With r²SCAN, we obtain for Fe₆MnCr (space group R3̄m, No. 166) a theoretical Eg of 0.00 eV.